First-principles data

In3B4N7 in Cm, #8 (at 2 GPa) was studied in r2SCAN+rVV10, where its direction-averaged hole mass m_h (harmonic mean) equals 1.437 m_e.
SrAl2TiO6 in R32 (at 3 GPa) was studied in r2SCAN meta-GGA, where its direction-averaged hole mass m_h (harmonic mean) equals 1.330 m_e.
Within PBE+D3(BJ), ordered Mg0.8Cd0.2O in I4/m, #87 (remark: doubtful) is found to have a direction-averaged hole mass m_h (harmonic mean) of 1.661 m_e.
Within rev-vdW-DF2, manganese(II) iodide (MnI2) in C2/m, #12 (+1.6% uniaxial strain along [010], other dimensions held) is found to have a direction-averaged hole mass m_h (harmonic mean) of 0.689 m_e, a maximum spin magnetic moment on a single atom of 4.304 μ_B, a strain energy E_s of 1.214 meV per atom and a uniaxial stress σ (positive in tension) of 0.764 GPa. Measurements on unstrained MnI2 (trigonal, P-3m1) find an ordered moment of 4.6 μB (for Mn, 1.3 K).
Within PBE+D3(BJ), In3GaSe4 in P3m1 (-0.5% uniaxial strain along [0001]) (remark: doubtful: the gap is so narrow that the bands may be inverted) is found to have a direction-averaged hole mass m_h (harmonic mean) of 0.108 m_e.
Sr2ZnH6 in I4/mmm was studied in WC, where its direction-averaged hole mass m_h (harmonic mean) equals 0.250 m_e.
lanthanum scandate (LaScO3) in R-3c, #167 (at 6 GPa) was studied in DFT-LDA, where its direction-averaged hole mass m_h (harmonic mean) equals 0.800 m_e.
CuAsF4 in R-3m, #166 (on the lattice of CuSbF4) was studied in DFT-LDA (remark: doubtful), where its direction-averaged hole mass m_h (harmonic mean) equals 5.045 m_e.
Ge2Y2Te5 in P-3m1, #164 was studied in DFT (PBEsol), where its direction-averaged hole mass m_h (harmonic mean) equals 0.516 m_e.
Within mBJ, HgZnSe2 in P3m1 is found to have a direction-averaged hole mass m_h (harmonic mean) of 0.303 m_e.
Within GFN1-xTB (tight binding), ordered W0.5Mo0.5S1.5Se0.5 in P3m1, #156 (-1% biaxial strain in the (0001) plane) is found to have a direction-averaged hole mass m_h (harmonic mean) of 0.734 m_e, a strain energy E_s of 2.286 meV per atom and an average in-plane stress (tensile positive) of -2.109 GPa.
Within DFT (PBEsol), defect chalcopyrite zinc indium telluride is found to have a direction-averaged hole mass m_h (harmonic mean) of 0.173 m_e.
cubic perovskite GeTiO3 was studied in r2SCAN meta-GGA (remark: doubtful), where its direction-averaged hole mass m_h (harmonic mean) equals 1.444 m_e.
Within DFT (PBEsol), ordered Sc0.8In0.2N in Immm, #71 is found to have a direction-averaged hole mass m_h (harmonic mean) of 0.465 m_e, an isotropic shear modulus μ (Hill approximation) of 142.3 GPa, an E_VRH of 346.8 GPa, a VRH Poisson's ratio of 0.219 and an isotropic aggregate V_P of 8.639 km/s.
Within DFT-LDA, W2Mo2S7Se in Pm (-0.5% biaxial strain in the (001) plane) is found to have a direction-averaged hole mass m_h (harmonic mean) of 0.739 m_e.
Al2Ga2SiO8 in Cm, #8 was studied in DFT-LDA, where its direction-averaged hole mass m_h (harmonic mean) equals 3.506 m_e.
Within DFT (PBE), ordered Mg0.5Cd0.25Zn0.25O in P4mm, #99 is found to have a direction-averaged hole mass m_h (harmonic mean) of 0.746 m_e.
barium titanate (BaTiO3) in Pm-3m, #221 (on the lattice of PbTiO3) was studied in mBJ (remark: doubtful), where its direction-averaged hole mass m_h (harmonic mean) equals 1.311 m_e.
Within r2SCAN+rVV10, ordered WS0.75Se1.25 in Pm, #6 (+2.4% shear strain between [010] and [001]) is found to have a direction-averaged hole mass m_h (harmonic mean) of 0.708 m_e.
Na2MgSe2 in Ibam was studied in LAK (remark: doubtful), where its direction-averaged hole mass m_h (harmonic mean) equals 0.724 m_e.
Within rev-vdW-DF2, Al2NP in P-6m2, #187 is found to have a direction-averaged hole mass m_h (harmonic mean) of 1.316 m_e.
PbSiCl6 in C2, #5 (+2.4% uniaxial strain along [100], other dimensions held) was studied in PBE+D3(BJ), where its direction-averaged hole mass m_h (harmonic mean) equals 2.442 m_e, its strain energy E_s equals 0.950 meV per atom and its uniaxial stress σ (positive in tension) equals 0.622 GPa.
Within DFT (PBE), GaInS3 in C2/m, #12 (remark: doubtful) is found to have a direction-averaged hole mass m_h (harmonic mean) of 1.136 m_e.
Within DFT (PBEsol), a sheet of In3GaSe3S (+1.5% biaxial strain in its plane) (remark: doubtful) is found to have a direction-averaged hole mass m_h (harmonic mean) of 3.020 m_e.